Calculated properties

formula  symmetry  system  theory  remark  result
monoclinic HfO2  P21/c  Lu on Hf's site next to Si on Hf's site, charge -1, atom: Si with 4 O at 1.63 to 1.71 Å, part of the defect  PBEsol ΔSCF on r2SCAN geometries  such values missed their lab check; the frozen core may make Si's shifts 10 to 20% too large  Si 2p XPS chemical shift vs. Si on the Hf site (q = 0) -0.32 eV
amorphous In-Ga-O with In:Ga = 1:2  -  Ga atom (bonded to 4 O; 2.54 Å from the defect) at an O vacancy (charge 0; the missing O was bonded to 1 In and 2 Ga; nearest metals Ga at 1.5 Å, In at 1.5 Å, Ga at 2.5 Å, Ga at 3.3 Å and In at 3.4 Å)  DFT-r2SCAN  not checked against measurements; a learned potential made the glass; with the core hole its sign may differ  initial-state Ga 1s core-level shift (CLS) from the mean Ga binding energy in the defect-free film 0.72 eV; change in the atom's initial-state Ga 1s binding energy on introducing the defect 0.42 eV
a-LaAlO3  -  reaction Al-O + H2O → Al-OH + H-O of one molecule with one Al-O bond, at one 1.76 Å bond picked for a low transition state and for a low product, with the attacked Al bonded to 4 O, and the leaving O to 2 Al and 1 La at angles of 95° and 121° to the bond  r2SCAN on r2SCAN+rVV10 geometries  barely checked against measurements; a learned potential made the glass; other bonds change too; probably about 0.2 eV too low, to judge by coupled cluster on molecules; the search is unsure in glasses with a metal; the attacked bond doesn't fully break; the energy may include a settling of the glass  TS energy (relative to the isolated molecule and bare glass) -0.11 eV
unpassivated germanium (100) in the p(2×2) tilted-dimer structure  -  Hf atom (in C6H18HfN3; bonded to 2 N and 2 H, and to 2 Ge of the surface) of the adsorbed product of the step Hf(NMe2)3* → Hf(NMe2)2* + NMe2* (earlier: Hf(NMe2)4 dissociates at its bond to NMe2), adsorption density 0.78 nm⁻²  r2SCAN+rVV10  the product may have lower forms  minimum Hf–N bond length 2.00 angstrom; maximum Hf–N bond length 2.09 angstrom; minimum Hf–H bond length 2.16 angstrom; maximum Hf–H bond length 2.21 angstrom; minimum Hf–Ge bond distance to the substrate 2.64 angstrom; maximum bond length r_max(Hf–Ge_surf) 2.77 angstrom
atomic Si adsorbed on Si-terminated PtSi(011) (axes b < a < c) precovered with 15.8 Si per nm²  -  periodic surface cell of 1.58 square nanometres  rev-vdW-DF2  the search may have missed a lower arrangement of the layer  total net Bader charge summed over the adsorbate atoms 0.23 e; ΔΦ_ads -0.02 eV; maximum harmonic vibrational wavenumber of the adsorbate 299 1/cm
amorphous In3GaZn2O8 with an amorphous Al2O3 overlayer  -  O atom (bonded to 1 Zn at 1.90 Å and 2 In at 1.99 to 2.08 Å; 2.9 Å from the defect's centre; 1.5 Å into the amorphous In3GaZn2O8 from the interface) at an O vacancy with added 2 H (charge +4; 2.3 Å into the amorphous In3GaZn2O8 from the interface) in a stack  PBEsol ΔSCF on HSE06 geometries  atoms' shifts narrowly missed their lab check; one small model of the interface; includes a wider rearrangement of the stack; an unsure alignment; the passivant doesn't stay bonded at the defect; the defect has rebonded away from its first site  O 1s binding energy shift relative to the average inside the defect-free amorphous In3GaZn2O8 -0.06 eV; O 1s initial-state shift with respect to the average binding energy in the interior of the amorphous In3GaZn2O8 without the defect -0.18 eV; screening contribution to the O 1s binding-energy shift with respect to the average inside the a-In3GaZn2O8 without the defect 0.12 eV
perovskite LaLuO3  -  (111) film at 0% biaxial strain, space group Pnma, pseudocubic axes a ≤ b ≤ c  DFT-PBEsol  the same calculation in r2SCAN+rVV10 missed its lab check; r2SCAN+rVV10 missed a lab check of how strain shifts anatase's soft mode  a-axis soft-mode frequency 126 1/cm; wavenumber of the soft transverse optical phonon polarised along b 126 1/cm; soft-mode frequency along the c axis 85 1/cm; soft-mode fraction of the ionic dielectric tensor component ε_ion,aa 0.21; soft-mode fraction of the ionic dielectric constant along b 0.21; fraction of the c-axis ionic permittivity due to the soft mode 0.50
rutile GeO2  P4_2/mnm  Ga dopant on a Ge site (Ga_Ge), total magnetic moment 1 μB for q = 0 and 0 μB for q = -1  DD-r2SCAN  -  offset ΔQ of the potential energy curve minima for charge states 0 and -1 2.38 amu^½ Å; maximum atomic displacement between charge states 0 and -1 0.18 angstrom
reaction Pt(CH2CHCH2)2(g) + O3(g) → Pt(s) + 2 CH2CCH2(g) + O2(g) + H2O(g)  -  -  RPBE//rev-vdW-DF2  this method missed its lab check, putting depositions too far uphill  reaction energy (electronic) -1.93 eV; ΔrG at 200 °C, pi = 1 bar for every gas -3.67 eV; ΔrG at 300 °C, pi = 1 bar for every gas -4.00 eV; ΔrG at 400 °C, pi = 1 bar for every gas -4.33 eV
Al2Pt  Fm-3m  Cl at a vacancy trap on the Pt sublattice, nearest neighbors of Cl: 8 Al  DFT-r2SCAN  not checked against measurements; the lowest interstitial has a host atom off its site, which may take a high barrier to reach; in the undisturbed crystal it would dissolve less, bind to vacancies much more strongly and perhaps move faster  interstitial Cl–vacancy binding energy without zero-point correction (positive = attractive) 2.20 eV; binding energy Eb between the vacancy and the Cl interstitial (zero-point vibrations included, positive if binding is favourable) 2.20 eV
ordered Hf0.5Zr0.5O2  Pc  Mg dopant on a Hf site paired with a Sr dopant on a Hf site (Mg_Hf–Sr_Hf), polar orthorhombic phase, Hf and Zr in alternate (001) planes, charge -1, spin 1/2, about C1 symmetry, nucleus: Hf with 7 O at 2.05 to 2.27 Å, 4.56 Å from the atom with the most spin  DD-PBE0 on HSE06 geometries  this charge is never the stable one  net unpaired spin inside the atomic Voronoi polyhedron 0.000 electrons
sphalerite-type ZnO with Y occupying 12.5% of the cation sublattice and compensating vacancies occupying 6.25% of it  -  stress-free, Zn39Y6O48 SQS supercell, one configuration  DFT (LDA)  not checked against measurements  lattice constant a 4.504 angstrom
H-terminated 4H-SiC(0001) (one H per surface Si atom)  -  etch step (*C)3Si• + CH3Cl(g) → (*C)3SiCl + CH3(g) (the dangling bond taking Cl from CH3Cl), lateral cell size: 0.98 nm²  HSE06-D3(BJ)//r2SCAN+rVV10 with a CCSD(T) cluster correction  not checked against measurements; on the hexagonally stacked one of this polytype's two terraces  E_ads of the reactant (negative if bound) -0.21 eV; energy of reaction for infinitely separated reactants and products -1.31 eV; ΔE_rxn from isolated reactants to adsorbed products (before desorption) -1.41 eV; desorption energy of the gas-phase product 0.10 eV
gas-phase ligand exchange via proton transfer MoI4 + (CH3)3CNH2 → Mo((CH3)3CNH)I3 + HI  -  -  r2SCAN-D4//ωB97X-D3(BJ)  the same calculation in ωB97M-V missed its lab check on transition metals' reaction enthalpies  heat of reaction ΔH at 298 K 26.0 kJ/mol
splitting of adsorbed SiIN(C(CH3)(NCH3))(CH3) into surface-bound SiI and N,N'-dimethylacetamidinate fragments on the CoSi2(110) face terminated by both cobalt and silicon  -  Me-amd: N,N'-dimethylacetamidinate  harmonic transition-state theory on optB88-vdW//rev-vdW-DF2  the same calculation in rev-vdW-DF2 missed its lab check on barriers  lg(k_fwd/s⁻¹) at 200 °C 8.4; lg(k_fwd/s⁻¹) at 300 °C 9.2; lg(k_fwd/s⁻¹) at 400 °C 9.8; 300 °C reverse rate constant per site at unit coverages, log10(k/s⁻¹) 4.7
cation-anion co-doped ZrO2 (La on 6.25% of metal sites, H on 3.12% of anion sites) in the antipolar orthorhombic Pbca phase  -  stress-free, Zr30La2O62H2 SQS supercell, one configuration  r2SCAN+rVV10  -  effective coordination of H atoms 2.9; average bond length lav of H 2.119 angstrom